When Sr5Bi2Te2S6 in P-3m1, No. 164 is calculated with r2SCAN and r2SCAN+rVV10, the highest polar longitudinal frequency is 290 cm-1.

We ran r2SCAN on KNdPdO3 in C2/m and found that its highest polar longitudinal frequency is 725 cm-1.

We ran r2SCAN and r2SCAN+rVV10 on BaAl2Se2S2 in Cccm, No. 66 and found that its highest polar longitudinal frequency is 483 cm-1.

When BaZrO3 in R-3c is calculated with r2SCAN, the highest polar longitudinal frequency is 691 cm-1.

When SnGeS3 in P21/c, No. 14 is calculated with r2SCAN and r2SCAN+rVV10, the highest polar longitudinal frequency is 439 cm-1.

When the bismuth oxide Bi4O7 in P-1, No. 2 is calculated with r2SCAN, the highest polar longitudinal frequency is 639 cm-1.

When olivine-type lithium zinc iodide is calculated with r2SCAN and r2SCAN+rVV10, the highest polar longitudinal frequency is 281 cm-1.

When InGeMoO6 in P42nm, No. 102 is calculated with r2SCAN+U and HSE06, the highest polar longitudinal frequency is 792 cm-1.

When Cu2MgSiSe3S in Cm, No. 8 is calculated with r2SCAN, the highest polar longitudinal frequency is 487 cm-1.

When the lithium barium arsenide Li4Ba3As4 in Immm, No. 71 is calculated with r2SCAN, the highest polar longitudinal frequency is 387 cm-1.

When the vanadium iridium germanide VIrGe in F-43m, No. 216 is calculated with r2SCAN, the highest polar longitudinal frequency is 290 cm-1.

When BaHf(BO3)2 in R-3 is calculated with r2SCAN, the highest polar longitudinal frequency is 1406 cm-1.